Computed values

clean (110) facet of Mo, bis(tert-butylimido)bis(dimethylamido)molybdenum adsorbed on a full inhibitor layer of 3-hexyne (bound by hexyne → C6H9* + ½ H2; 3.3 per nm²), less one molecule per cell,, in-plane cell area 1.54 nm² by r2SCAN+rVV10 → shortest distance from the molecule's H to the surface's Mo 2.67 angstrom, z-position of the precursor Mo relative to the top heavy atom of the undisturbed layer 2.4 angstrom, net charge of the adsorbed molecule by Bader charge analysis -0.02 e